Simulation summary

SnSc2Se4 (R-3m) / GW (G₀W₀@r²SCAN) / computed band gap Eg: 1.48 eV
Hf2GaO (R3m, rhombohedral), on the lattice of Ti2GaO / HSE / computed band gap Eg: 0.00 eV